First-principles data

Q: What does r2SCAN meta-GGA give for Zn₄CsP₂As (space group P4/mmm)?
A: The theoretical electronic band gap is 0.46 eV.

Task: estimate the mBEEF result for Bi₂AgPt (space group P3̄m1).
Answer: theoretical electronic band gap 0.00 eV

Q: What does HISS give for PtIr (space group P4/mmm)?
A: The theoretical electronic band gap is 0.00 eV.

Task: estimate the DD-r²SCANH result for YAP (yttrium monoaluminate) (-1.2% uniaxial strain along [100]).
Answer: theoretical electronic band gap 8.64 eV

Task: estimate the DFT (PBEsol) result for silver selenogallate (space group R3̄m).
Answer: theoretical electronic band gap 0.00 eV
In experiments on AgGaSe2 (I-42d), the band gap is 1.83 eV.

Q: What does DFT (PBEsol) give for Zn₂Ag₂Cd₄SrBa (space group Amm2)?
A: The theoretical electronic band gap is 0.00 eV.

Task: estimate the revTPSS result for W3MoC4 (space group P-6m2).
Answer: theoretical electronic band gap 0.00 eV

Task: estimate the DD-RSH-CAM result for In₂LaNaI₆ (space group R3).
Answer: theoretical electronic band gap 4.02 eV

Q: What does DFT (PBEsol) give for ZnCd₅SSe₅ (space group R3)?
A: The theoretical electronic band gap is 0.72 eV.

Task: estimate the HSE06 hybrid DFT result for Hf2Ti3Rh (space group R-3m).
Answer: theoretical electronic band gap 0.00 eV

Task: estimate the TM result for hafnium(IV) oxide (space group P4₂/nmc).
Answer: theoretical electronic band gap 4.64 eV
In experiments on HfO2 (amorphous), the band gap is 5.7 eV (electron energy loss spectroscopy).

Task: estimate the HSE06 hybrid DFT result for ditantalum silicide (space group P3̄m1) (-3% biaxial strain in the (10-10) plane, other dimensions held).
Answer: theoretical electronic band gap 0.00 eV
Experimentally, unstrained Ta2Si (I4/mcm) has a band gap of 0 eV (metallic, no gap).